Compound  Symmetry  Theory  Remark  net magnetic moment μ [Bohr magnetons per atom]
triclinic SbOCl$_{3}$  P-1, #2  r2SCAN+D4  -  0.0
monoclinic Ba$_{2}$CaB$_{2}$O$_{6}$  C2/m, #12  r2SCAN+rVV10  -  0.0
orthorhombic Cr$_{6}$In$_{2}$Se$_{5}$S$_{7}$  Imm2, #44  r²SCAN  -  0.9
tetragonal MnFeGaSe$_{4}$ (manganese iron gallium selenide)  I-4, #82  r²SCAN  -  0.0
hexagonal CsTiBr$_{3}$ (cesium titanium bromide)  P6$_{3}$/mmc, #194  r2SCAN+U+rVV10  the magnetic order is undecided  0.0
tetragonal Fe$_{3}$CuBe$_{2}$Si$_{2}$ (iron copper beryllium silicide)  P-4m2, #115  r²SCAN  -  0.1
Sc2FeGa8  P4/mmm  r²SCAN  -  0.0
monoclinic BaSb (barium antimonide)  C2/m, #12  r²SCAN  -  0.0
hexagonal Gd-Hf-Re compound GdHfRe$_{4}$  P6$_{3}$mc, #186  r²SCAN  -  1.1
tetragonal VNi$_{3}$P (vanadium nickel phosphide)  P4/nmm, #129  r2SCAN+rVV10  the magnetic order is undecided  0.2
PbCdOCl2  C2/m  r²SCAN  -  0.0
triclinic Mn$_{2}$WMoO$_{6}$ (manganese tungsten molybdenum oxide)  P1, #1  r2SCAN+U  -  0.6